VAg4 (C2/m) / PBEsol+DMFT / calculated band gap: 0.00 eV
triclinic C6H8Al2O4 (P-1), under uniaxial strain of +1% in the [001] direction / rVV10 / energy relative to the unstrained cell: 0.023 meV/atom / uniaxial stress, positive in tension: 0.071 GPa
trigonal S4Se2W3 (P3m1) / HSE06+D3(BJ) / calculated smallest direct gap: 1.450 eV
GeSe (P63/mmc), at 2 GPa / DFT (LDA) / density of states within about 0.2 eV of the Fermi level: 0.196 states/eV per atom / mean Fermi velocity: 7.593 10⁵ m/s / enthalpy relative to the rocksalt structure: 85.86 meV/atom
rhombohedral Ga3InNi4 (R-3m) / MACE-MPA-0 (machine-learned potential) / shear modulus (Hill average): 26.35 GPa / Young's modulus (Hill average): 73.90 GPa / elastic constant C11: 213.2 GPa / elastic constant C12: 115.2 GPa / elastic constant C13: 103.3 GPa / elastic constant C33: 124.9 GPa
Hf6RhPb2 (P-62m) / r²SCAN+rVV10 / calculated band gap: 0.00 eV
monoclinic Ag2AuBi4 (C2/m) / DFT-PBEsol / elastic Debye temperature: 124.7 K
monoclinic C6H6O4 (P2_1), under an applied pressure of 4 GPa / r²SCANh / calculated smallest direct gap: 4.097 eV